Calculated properties

According to HSE06, SrY2Ni4Ga2 in C2/m has an electronic DOS in a window of about ±0.4 eV centered on the Fermi energy of 0.481 states/eV per atom.
According to TASK, a neutral Mg vacancy in Mg2Zn5Te7 in Imm2 (28-atom cell) has a maximum site-projected spin moment of 0.012 Bohr magnetons.
At the PET-OMat-S (machine-learned potential) level, Sn_Ir in L10 VIr in P4/mmm (1 in 16) shows a substitution energy of 0.94 eV.
At the r²SCAN level, Ir_Zn in ZnTe in P6422 (1 in 12) shows a lattice parameter a of 4.235 Å, a unit-cell edge length c of 9.780 Å, an average of the 4 shortest interatomic distances from the doping site of 2.735 Å and a lattice volume change on a per-atom basis of -2.017 %.
At the HSE06 level, neutral Sr_i in SrNi2Ge in P63/mmc (32-atom cell, from the pure elements) (remark: doubtful: it includes the strain energy of another functional's geometry) shows a formation energy of 3.62 eV.
At the r²SCAN level, neutral Al_In (site 2 of 3) in In3Al2P5 in Cm (30-atom cell) shows an average displacement of first-nearest-neighbor atoms away from the defect site of -0.146 Å and a greatest distance moved by any host atom of 0.151 Å.
At the r²SCAN level, Li_Pt (next to 11 Pt and 1 Ti) in TiPt8 in I4/mmm (4.17% Li) shows an electronic DOS in a window of about ±0.4 eV centered on the Fermi energy of 0.706 states/eV per atom.
According to HSEsol, Sr2CaAu2 in P4/mbm has an electronic DOS in a window of about ±0.4 eV centered on the Fermi energy of 0.506 states/eV per atom.
At the HSE06 level, Ag_Y in Y3ScO6 in R-3 (1 in 12) shows a theoretical maximum bandgap in the neighbourhood of the Fermi energy of 3.451 eV and a theoretical HOMO-LUMO energy gap ΔEHL of 2.137 eV.
At the PBEsol level, the Hf2ZnIn(110) surface in P4/mmm (6.4 Å film) shows a work function Φ of 3.88 eV.
According to PBEsol, KSmS2 in R-3m has a magnetic moment of 1.25 Bohr magnetons per atom.
According to r²SCAN, Ga2TaSbO8 in Cmmm has a lattice parameter a of 6.420 Å, a cell length b of 6.614 Å and a unit-cell edge length c of 6.119 Å.
At the PBEsol level, a neutral H interstitial in V3W in Fm-3m (32-atom cell) shows an electronic DOS in a window of about ±0.4 eV centered on the Fermi energy of 1.237 states/eV per atom.
According to PBEsol, the Hf5Fe4Ga(110) surface in P4/mmm (8.8 Å film) has a magnetic moment of 0.08 Bohr magnetons per atom.
At the PBEsol level, the Ta2CN(110) surface in Cmc21 (8.2 Å film) shows a work function Φ of 3.08 eV.
At the r²SCAN level, the (110) surface of Cr3Si4 in I4/mmm (6.4 Å film) shows a theoretical energy gap of 0.00 eV.
According to r²SCAN, Sr_Ta in γ′-TaCo3 (1 in 8) has a lattice parameter a of 3.630 Å, an average of the 12 shortest interatomic distances from the doping site of 2.671 Å and a lattice volume change on a per-atom basis of 2.524 %.
According to r²SCAN, neutral Mg_Hf in MgHf2Pd9 in P4/mmm (24-atom cell) has an average displacement of first-nearest-neighbor atoms away from the defect site of 0.006 Å and a greatest distance moved by any host atom of 0.058 Å.
According to PBEsol, neutral Ba_i in BaZnIn6 in P4/mmm (32-atom cell) has an electronic DOS in a window of about ±0.4 eV centered on the Fermi energy of 0.345 states/eV per atom.
At the LDA level, Co2Cu2Al in I4/mmm shows a magnetic moment of 0.21 Bohr magnetons per atom.
According to vdW-DF-cx, a 2D form of TaMoS4 in Pmma (2 layers) has an electronic DOS in a window of about ±0.2 eV centered on the Fermi energy of 0.469 states/eV per atom.
At the PBEsol level, the InTeS2(10-10) surface in R-3m (5.4 Å film) (remark: doubtful: the reference from which the result counts may be unsound) shows a specific surface energy of 0.41 J m-2.
According to PET-OMat-S+D3(BJ) (machine-learned potential), Cs4Na2Li2Te3Se in Fmm2 has an incompressibility of 18 GPa.
At the r²SCAN+SOC level, the Hf2Zr3C5(100) surface in C2/m (19.0 Å film) shows an electronic DOS in a window of about ±0.2 eV centered on the Fermi energy of 0.282 states/eV per atom.
At the optB88-vdW level, the ScRhPtIn(100) surface in I-4m2 (12.8 Å film) shows a theoretical energy gap of 0.00 eV.
At the LDA level, the AuAl(100) surface in Pnma (12.4 Å film) (remark: doubtful) shows an electronic DOS in a window of about ±0.2 eV centered on the Fermi energy of 0.359 states/eV per atom.
According to r²SCAN, the WIr3Co2(110) surface in C2/m (7.6 Å film) has a work function Φ of 4.77 eV.
According to r²SCAN+D3(BJ)-ATM, the (110) surface of ZrAg2In in P4mm (9.0 Å film) has a work function Φ of 4.04 eV.
At the r²SCAN level, Pb_Bi in Ca2BiTaO6 in R-3 (1 in 4) shows a lattice parameter a of 5.862 Å, a unit-cell edge length c of 14.15 Å, an average of the 6 shortest interatomic distances from the doping site of 2.349 Å and a lattice volume change on a per-atom basis of -0.183 %.
At the HSE06 level, the Pb3CdS2Se2(10-10) surface in R-3m (6.0 Å film) shows a specific surface energy of 0.35 J m-2.
According to PBEsol, the Y3RhGa3Si2(10-10) surface in P-62m (17.7 Å film) has a specific surface energy of 1.37 J m-2.
According to HSE06, HfSnGe2O8 in C2/m has a lattice parameter a of 9.224 Å, a cell length b of 6.083 Å and a unit-cell edge length c of 4.611 Å.